Calculated properties

Sm3MnAlS7 [P63], (11-20) surface, ending in Sm over SmS2 / r²SCAN (remark: 4f levels left out) / occupied surface-state level above the bulk VBM 0.12 eV / mean in-plane tensile surface stress 0.2 N/m
Bi3In5S12 [C2/m], (10-1) surface, ending in S over S and In / r²SCAN / occupied surface-state level above the bulk VBM 0.68 eV / bulk CBM minus lowest unoccupied surface-state energy 0.39 eV / mean in-plane tensile surface stress 0.2 N/m
Ba2YNbO6 [Fm-3m], (110) surface, ending in 2 O over Ba2YNbO2 / r²SCAN / occupied surface-state level above the bulk VBM 0.40 eV / bulk CBM minus lowest unoccupied surface-state energy 0.18 eV / mean in-plane tensile surface stress -0.1 N/m
CrInS4Zn [Imma, no. 74], (110) surface plane, half a plane of Zn termination above S / r²SCAN / occupied surface-state level above the bulk VBM 0.12 eV / mean in-plane tensile surface stress 0.6 N/m
cesium lanthanum sulfate [P21/c, no. 14], (10-1) surface plane, Cs (out of CsLaO) termination above O, O, O, S, LaO (out of CsLaO) and 2 O / r²SCAN / occupied surface-state level above the bulk VBM 0.15 eV / bulk CBM minus lowest unoccupied surface-state energy 0.20 eV / mean in-plane tensile surface stress 0.3 N/m
YAg3P2S8 [C2/c], (001) surface, ending in S over 2 S, P and S / r²SCAN / occupied surface-state level above the bulk VBM 0.27 eV / mean in-plane tensile surface stress 0.1 N/m
WO(PO4) [Pna21], (100) surface, ending in O over P / r²SCAN+U / occupied surface-state level above the bulk VBM 0.11 eV / mean in-plane tensile surface stress 0.7 N/m
LuO9Ta3 [P21/m, no. 11], (10-1) surface plane, 2 O termination above Lu and O / r²SCAN / occupied surface-state level above the bulk VBM 0.36 eV / mean in-plane tensile surface stress -1.1 N/m
B-type terbium disilicate, (01-1) surface plane, O termination above TbO2 / r²SCAN (remark: 4f levels left out) / occupied surface-state level above the bulk VBM 0.39 eV / bulk CBM minus lowest unoccupied surface-state energy 0.63 eV / mean in-plane tensile surface stress 0.9 N/m
RbMnO2 [P-1], (100) surface, ending in Rb over Rb and Rb / r²SCAN+U / occupied surface-state level above the bulk VBM 0.16 eV / mean in-plane tensile surface stress 0.4 N/m
ordered AgGa0.5Al0.5O2 [P-3m1, no. 164], (10-11) surface plane, half a plane of Ga termination above O / r²SCAN / occupied surface-state level above the bulk VBM 0.21 eV / bulk CBM minus lowest unoccupied surface-state energy 0.23 eV / mean in-plane tensile surface stress 0.4 N/m
phosphophyllite (Zn2Fe(PO4)2·4H2O), (102) surface plane, O termination above H / r²SCAN+U / occupied surface-state level above the bulk VBM 0.27 eV / mean in-plane tensile surface stress 0.1 N/m